At the DFT (PBEsol) level, cation–anion co-doped tetragonal Hf0.5Zr0.5O2 (P42/nmc) with Y on 6.25% of cation sites and F on 3.12% of anion sites (0 GPa, Hf15Zr15Y2O62F2 quasirandom supercell, single configuration) (remark: not checked against measurements) shows a short lattice constant of the pseudocubic cell of 5.078 Å, a middle pseudocubic lattice parameter of 5.087 Å and a largest pseudocubic lattice parameter of 5.185 Å.
At the DFT (LDA) level, Gd-doped tetragonal (P42/nmc) HfO2 with Gd on 12.5% of cation sites and compensating vacancies on 3.12% of O sites (Hf28Gd4O62 SQS supercell, one configuration, matched to the polar phase's (001) plane at -2% biaxial strain, own lowest-energy orientation) (remark: not checked against measurements; the tetragonal cell is distorted, and is tetragonal only on average) shows a short lattice constant of the pseudocubic cell of 4.923 Å, a middle pseudocubic lattice parameter of 5.094 Å and a largest pseudocubic lattice parameter of 5.120 Å.
At the DFT (PBEsol) level, Hf0.25Zr0.75O2:Gd (12.5 cat%) in the monoclinic P21/c phase with compensating V_O on 3.12% of sites (0 GPa, Zr21Hf7Gd4O62 quasirandom supercell, single configuration) (remark: not checked against measurements) shows a short lattice constant of the pseudocubic cell of 5.173 Å, a middle pseudocubic lattice parameter of 5.226 Å and a largest pseudocubic lattice parameter of 5.323 Å.
At the DFT (r2SCAN) level, antipolar orthorhombic (Pbca) Hf0.5Zr0.5O2 (clamped to the polar phase's (001) plane at -1% biaxial strain, in its own lowest orientation, one quasi-random Hf16Zr16O64 cell) (remark: not checked against measurements) shows a short lattice constant of the pseudocubic cell of 5.000 Å, a middle pseudocubic lattice parameter of 5.101 Å and a largest pseudocubic lattice parameter of 5.214 Å.
According to DFT (PBEsol), antipolar orthorhombic Pbca ZrO2 with cation fractions of 3.12% lanthanum and 3.12% niobium (0 GPa, Zr30LaNbO64 quasirandom supercell, single configuration) (remark: not checked against measurements) has a short lattice constant of the pseudocubic cell of 5.038 Å, a middle pseudocubic lattice parameter of 5.086 Å and a largest pseudocubic lattice parameter of 5.257 Å.
According to DFT (r2SCAN), ZrO2:Sr (6.25 cat%) in the monoclinic P21/c phase with compensating V_O on 3.12% of sites (Zr30Sr2O62 SQS supercell, one configuration, matched to the polar phase's (001) plane at 0% biaxial strain, own lowest-energy orientation) (remark: not checked against measurements) has a short lattice constant of the pseudocubic cell of 5.079 Å, a middle pseudocubic lattice parameter of 5.310 Å and a largest pseudocubic lattice parameter of 5.346 Å.
According to DFT (PBEsol), the tetragonal polymorph of ZrO2 (P42/nmc) with silicon replacing 6.25% of the host cations (Zr30Si2O64 SQS supercell, one configuration, matched to the polar phase's (111) plane at 0% biaxial strain, own lowest-energy orientation) (remark: not checked against measurements) has a short lattice constant of the pseudocubic cell of 5.054 Å, a middle pseudocubic lattice parameter of 5.061 Å and a largest pseudocubic lattice parameter of 5.226 Å.
At the DFT (PBEsol) level, monoclinic (P21/c) Hf0.5Zr0.5O2 with Y on 3.12% of the cation sites, Sc on 3.12% of the cation sites and compensating vacancies on 1.56% of the O sites (stress-free, one quasi-random Hf15Zr15YScO63 cell) (remark: not checked against measurements) shows a short lattice constant of the pseudocubic cell of 5.127 Å, a middle pseudocubic lattice parameter of 5.199 Å and a largest pseudocubic lattice parameter of 5.283 Å.
At the DFT (LDA) level, Yb-doped tetragonal (P42/nmc) HfO2 with Yb on 6.25% of cation sites and compensating vacancies on 1.56% of O sites (0 GPa, Hf30Yb2O63 quasirandom supercell, single configuration) (remark: not checked against measurements) shows a short lattice constant of the pseudocubic cell of 5.016 Å, a middle pseudocubic lattice parameter of 5.023 Å and a largest pseudocubic lattice parameter of 5.080 Å.
According to r2SCAN+rVV10, t-phase (P42/nmc) ZrO2 with an uncompensated O-vacancy concentration of 3.12% of O sites (unstrained Zr32O62 supercell) (remark: not checked against measurements) has a short lattice constant of the pseudocubic cell of 5.077 Å, a middle pseudocubic lattice parameter of 5.077 Å and a largest pseudocubic lattice parameter of 5.190 Å.
According to DFT (r2SCAN), antipolar orthorhombic Pbca ZrO2 with a samarium cation fraction of 12.5% and a compensating oxygen-vacancy concentration of 3.12% of O sites (0 GPa, Zr28Sm4O62 quasirandom supercell, single configuration) (remark: not checked against measurements) has a short lattice constant of the pseudocubic cell of 5.124 Å, a middle pseudocubic lattice parameter of 5.175 Å and a largest pseudocubic lattice parameter of 5.269 Å.
At the DFT (PBEsol) level, polar orthorhombic Hf0.5Zr0.5O2 with Si substituting for 6.25% of the cations (Hf15Zr15Si2O64 SQS supercell, one configuration, matched to the polar phase's (111) plane at -1% biaxial strain, own lowest-energy orientation) (remark: not checked against measurements) shows a short lattice constant of the pseudocubic cell of 4.983 Å, a middle pseudocubic lattice parameter of 5.012 Å and a largest pseudocubic lattice parameter of 5.270 Å.
According to DFT (PBEsol), the tetragonal polymorph of Hf0.5Zr0.5O2 (P42/nmc) with carbon replacing 6.25% of the host cations (0 GPa, Hf15Zr15C2O64 quasirandom supercell, single configuration) (remark: not checked against measurements; the tetragonal cell is distorted, and is tetragonal only on average) has a short lattice constant of the pseudocubic cell of 5.077 Å, a middle pseudocubic lattice parameter of 5.083 Å and a largest pseudocubic lattice parameter of 5.173 Å.
According to DFT (PBEsol), ZrO2 in the tetragonal P42/nmc phase with 12.5% aluminum and 12.5% tantalum substitution on the cation sublattice (0 GPa, Zr24Al4Ta4O64 quasirandom supercell, single configuration) (remark: not checked against measurements; the tetragonal cell is distorted, and is tetragonal only on average) has a short lattice constant of the pseudocubic cell of 5.000 Å, a middle pseudocubic lattice parameter of 5.033 Å and a largest pseudocubic lattice parameter of 5.226 Å.
According to DFT (r2SCAN), Hf0.5Zr0.5O2:Y (6.25 cat%) in the monoclinic P21/c phase with compensating V_O on 1.56% of sites (Hf15Zr15Y2O63 SQS supercell, one configuration, matched to the polar phase's (001) plane at +3% biaxial strain, own lowest-energy orientation) (remark: not checked against measurements) has a short lattice constant of the pseudocubic cell of 5.137 Å, a middle pseudocubic lattice parameter of 5.219 Å and a largest pseudocubic lattice parameter of 5.436 Å.
According to r2SCAN+rVV10, antipolar orthorhombic (Pbca) ZrO2 where Al occupies 6.25% of the cation sites and the O sublattice has 1.56% compensating and 3.12% uncompensated vacancies (0 GPa, Zr30Al2O61 quasirandom supercell, single configuration) (remark: not checked against measurements) has a short lattice constant of the pseudocubic cell of 5.021 Å, a middle pseudocubic lattice parameter of 5.057 Å and a largest pseudocubic lattice parameter of 5.215 Å.
According to DFT (LDA), Pbca-HfO2 (antipolar orthorhombic polymorph) (epitaxially strained to the (111) plane of the polar phase at -3% biaxial strain, in its own lowest-energy orientation) (remark: not checked against measurements) has a short lattice constant of the pseudocubic cell of 4.902 Å, a middle pseudocubic lattice parameter of 4.948 Å and a largest pseudocubic lattice parameter of 5.117 Å.
At the DFT (LDA) level, HfO2 in the antipolar Pbca structure with a cation-site Te doping level of 12.5% (0 GPa, Hf28Te4O64 quasirandom supercell, single configuration) (remark: not checked against measurements) shows a short lattice constant of the pseudocubic cell of 4.987 Å, a middle pseudocubic lattice parameter of 5.038 Å and a largest pseudocubic lattice parameter of 5.211 Å.
At the DFT (r2SCAN) level, Hf0.5Zr0.5O2:Sc (6.25 cat%) in the monoclinic P21/c phase with compensating V_O on 1.56% of sites (Hf15Zr15Sc2O63 SQS supercell, one configuration, matched to the polar phase's (001) plane at 0% biaxial strain, own lowest-energy orientation) (remark: not checked against measurements) shows a short lattice constant of the pseudocubic cell of 5.051 Å, a middle pseudocubic lattice parameter of 5.257 Å and a largest pseudocubic lattice parameter of 5.298 Å.
According to DFT (r2SCAN), HfO2:Y (6.25 cat%) in the monoclinic P21/c phase with compensating V_O on 1.56% of sites (Hf30Y2O63 SQS supercell, one configuration, matched to the polar phase's (001) plane at +2% biaxial strain, own lowest-energy orientation) (remark: not checked against measurements) has a short lattice constant of the pseudocubic cell of 5.147 Å, a middle pseudocubic lattice parameter of 5.148 Å and a largest pseudocubic lattice parameter of 5.366 Å.
According to DFT (LDA), monoclinic (P21/c) ZrO2 with Gd on 6.25% of the cation sites and compensating vacancies on 1.56% of the O sites (stress-free, one quasi-random Zr30Gd2O63 cell) (remark: not checked against measurements) has a short lattice constant of the pseudocubic cell of 5.127 Å, a middle pseudocubic lattice parameter of 5.186 Å and a largest pseudocubic lattice parameter of 5.275 Å.
According to DFT (LDA), Al-doped tetragonal (P42/nmc) ZrO2 with Al on 6.25% of cation sites and compensating vacancies on 1.56% of O sites (Zr30Al2O63 SQS supercell, one configuration, matched to the polar phase's (111) plane at -3% biaxial strain, own lowest-energy orientation) (remark: not checked against measurements) has a short lattice constant of the pseudocubic cell of 5.000 Å, a middle pseudocubic lattice parameter of 5.009 Å and a largest pseudocubic lattice parameter of 5.127 Å.
According to r2SCAN+rVV10, tetragonal (P42/nmc) HfO2 with Al on 6.25% of the cation sites and compensating vacancies on 1.56% of the O sites, with the dopants filling adjacent cation planes in turn, normal to the polar phase's c axis (stress-free, Hf30Al2O63 cell) (remark: not checked against measurements; the tetragonal cell is distorted, and is tetragonal only on average) has a short lattice constant of the pseudocubic cell of 5.042 Å, a middle pseudocubic lattice parameter of 5.065 Å and a largest pseudocubic lattice parameter of 5.152 Å.
According to r2SCAN+rVV10, nitrogen-doped t-ZrO2 (P42/nmc), anion-site dopant fraction 3.12%, compensating oxygen-vacancy fraction 1.56% of O sites (coherent with the polar phase's (001) plane at 0% biaxial strain, in its own energetically preferred orientation, Zr32O61N2 simulation cell) (remark: not checked against measurements) has a short lattice constant of the pseudocubic cell of 5.064 Å, a middle pseudocubic lattice parameter of 5.080 Å and a largest pseudocubic lattice parameter of 5.266 Å.
According to DFT (r2SCAN), antipolar orthorhombic Pbca Hf0.5Zr0.5O2 with cation fractions of 3.12% scandium and 3.12% tantalum (0 GPa, Hf15Zr15ScTaO64 quasirandom supercell, single configuration) (remark: not checked against measurements) has a short lattice constant of the pseudocubic cell of 5.019 Å, a middle pseudocubic lattice parameter of 5.075 Å and a largest pseudocubic lattice parameter of 5.242 Å.
According to DFT (r2SCAN), Pca2₁ HfO2 with 3.12% Sr on cation sites, compensated by vacancies on 1.56% of O sites (Hf31SrO63 SQS supercell, one configuration, matched to the polar phase's (001) plane at -3% biaxial strain, own lowest-energy orientation) (remark: not checked against measurements) has a short lattice constant of the pseudocubic cell of 4.884 Å, a middle pseudocubic lattice parameter of 5.101 Å and a largest pseudocubic lattice parameter of 5.315 Å.
According to DFT (LDA), HfO2:Er (6.25 cat%) in the monoclinic P21/c phase with compensating V_O on 1.56% of sites (Hf30Er2O63 SQS supercell, one configuration, matched to the polar phase's (111) plane at 0% biaxial strain, own lowest-energy orientation) (remark: not checked against measurements; the monoclinic phase is strongly distorted) has a short lattice constant of the pseudocubic cell of 5.033 Å, a middle pseudocubic lattice parameter of 5.129 Å and a largest pseudocubic lattice parameter of 5.315 Å.
According to DFT (r2SCAN), non-polar orthorhombic HfO2 (space group Pbcn) co-doped with 6.25 cat.% Ca and 6.25 cat.% Mo (0 GPa, Hf28Ca2Mo2O64 quasirandom supercell, single configuration) (remark: not checked against measurements) has a short lattice constant of the pseudocubic cell of 4.911 Å, a middle pseudocubic lattice parameter of 5.229 Å and a largest pseudocubic lattice parameter of 5.759 Å.
At the DFT (r2SCAN) level, Pca2₁ ZrO2 with 3.12% Ba on cation sites, compensated by vacancies on 1.56% of O sites (Zr31BaO63 SQS supercell, one configuration, matched to the polar phase's (111) plane at -2% biaxial strain, own lowest-energy orientation) (remark: not checked against measurements) shows a short lattice constant of the pseudocubic cell of 5.039 Å, a middle pseudocubic lattice parameter of 5.089 Å and a largest pseudocubic lattice parameter of 5.260 Å.
At the hybrid DFT (HSE06) level, monoclinic ZrO2, space group P21/c, anion-doped with nitrogen (3.12% of anion sites) and containing 1.56% compensating oxygen vacancies (unstrained Zr32O61N2 supercell) (remark: not checked against measurements) shows a short lattice constant of the pseudocubic cell of 5.157 Å, a middle pseudocubic lattice parameter of 5.199 Å and a largest pseudocubic lattice parameter of 5.321 Å.
According to DFT (r2SCAN), the nonpolar Pbcn phase of Hf0.5Zr0.5O2 with 3.12% cation-site Ga and 1.56% anion-site F substitution (0 GPa, Zr16Hf15GaO63F quasirandom supercell, single configuration) (remark: not checked against measurements) has a short lattice constant of the pseudocubic cell of 4.940 Å, a middle pseudocubic lattice parameter of 5.218 Å and a largest pseudocubic lattice parameter of 5.724 Å.
At the r2SCAN+rVV10 level, Hf0.5Zr0.5O2 in the tetragonal P42/nmc phase with 12.5% gallium and 12.5% niobium substitution on the cation sublattice (0 GPa, Hf12Zr12Ga4Nb4O64 quasirandom supercell, single configuration) (remark: not checked against measurements; the tetragonal cell is distorted, and is tetragonal only on average) shows a short lattice constant of the pseudocubic cell of 5.018 Å, a middle pseudocubic lattice parameter of 5.030 Å and a largest pseudocubic lattice parameter of 5.266 Å.